DFT results

CdCu2SiTe4 (Aem2, No. 39) by PBEsol => lowest optical phonon frequency at Γ (imaginary shown as negative) 31.59 cm⁻¹